## Rb₂SrPbBr₆ (P2₁/c), under uniaxial strain of -3.6% in the [100] direction
PBE results
hole mass (harmonic mean over directions): 0.512 m_e
energy relative to the unstrained cell: 3.939 meV/atom
uniaxial stress, positive in tension: -0.854 GPa

## α-GeSe (Pnma), -0.75% uniaxial strain along [001]
rev-vdW-DF2 results
hole mass (harmonic mean over directions): 0.317 m_e

## In₂GeSiO₇ (Cm), [100] axis strained by -3%, remaining dimensions unchanged
PBEsol results
hole mass (harmonic mean over directions): 1.950 m_e
uniaxial stress, positive in tension: -5.471 GPa

## LiAsBr₄ (C2/m)
vdW-DF-cx results
hole mass (harmonic mean over directions): 0.951 m_e

## Rb₁₂IClBr₁₀ (C2/m), under 1.5 GPa pressure
AM05 results
remark: doubtful
hole mass (harmonic mean over directions): 1.181 m_e

## Hf₃ZrO₈ (P4̄m2), +2.4% (001) biaxial strain, out-of-plane dimension fixed
PBE results
remark: doubtful
hole mass (harmonic mean over directions): 1.422 m_e

## Ga₃AlO₆ (R3)
r²SCAN results
hole mass (harmonic mean over directions): 1.464 m_e

## Ta₃VO₁₀ (Pm)
PBEsol results
hole mass (harmonic mean over directions): 3.091 m_e

## HfGe₂SiO₈ (C2/m)
r²SCAN results
hole mass (harmonic mean over directions): 1.571 m_e

## ScInAlN₃ (P3m1), under uniaxial strain of +0.75% in the [112̄0] direction
PBEsol results
hole mass (harmonic mean over directions): 0.779 m_e
energy relative to the unstrained cell: 0.614 meV/atom
uniaxial stress, positive in tension: 2.408 GPa

## Si₃GeN₄SeO (P1), +1.5% (100) biaxial strain, out-of-plane dimension fixed
PBE+D3(BJ) results
remark: doubtful
hole mass (harmonic mean over directions): 3.112 m_e

## GeSi₂O₆ (C2), under biaxial strain of +0.5% in the (001) plane
r²SCAN results
remark: doubtful
hole mass (harmonic mean over directions): 3.272 m_e

## Sb3B4N7 (Cm), at 2 GPa
r2SCAN+rVV10 results
remark: doubtful: the gap is so narrow that the bands may be inverted
hole mass (harmonic mean over directions): 0.874 m_e

## CaCdAsBr (Pmm2), under 1 GPa pressure
r²SCAN results
remark: doubtful
hole mass (harmonic mean over directions): 1.971 m_e

## WSi₂O₆ (C222)
LDA results
remark: doubtful: the gap is so narrow that the bands may be inverted
hole mass (harmonic mean over directions): 1.182 m_e

## Ge8S3Se4Te (Pm), +1.5% shear strain between [001] and [010]
rev-vdW-DF2 results
hole mass (harmonic mean over directions): 0.461 m_e
energy relative to the unstrained cell: 0.222 meV/atom
shear stress: 0.200 GPa

## KTaO3 (R-3)
PBE results
hole mass (harmonic mean over directions): 2.312 m_e

## Mg₅HgSTe₂Se₃ (Cm), under biaxial strain of +2.4% in the (100) plane
PBEsol results
hole mass (harmonic mean over directions): 0.365 m_e
energy relative to the unstrained cell: 5.474 meV/atom
mean in-plane stress, positive in tension: 1.303 GPa

## GeSi₂N₄ (Pm), under biaxial strain of -1.6% in the (100) plane
PBE results
remark: doubtful
hole mass (harmonic mean over directions): 9.060 m_e
energy relative to the unstrained cell: 7.983 meV/atom

## SnGe₃Se₄ (Pm)
rev-vdW-DF2 results
hole mass (harmonic mean over directions): 0.360 m_e

## HgMg₃S₃Te (Cm)
PBEsol results
remark: doubtful
hole mass (harmonic mean over directions): 0.463 m_e

## LaBiAl₂O₆ (I4̄2m), under uniaxial strain of -0.75% in the [100] direction
PBEsol results
remark: doubtful
hole mass (harmonic mean over directions): 1.153 m_e

## Ti₃Si₃N₈ (P6̄)
PBE results
hole mass (harmonic mean over directions): 1.774 m_e
shear modulus (Hill average): 58.07 GPa
Young's modulus (Hill average): 157.2 GPa
elastic constant C11: 251.1 GPa
elastic constant C12: 160.2 GPa

## HfSe2O6 (P21/c)
r²SCAN results
remark: doubtful
hole mass (harmonic mean over directions): 2.959 m_e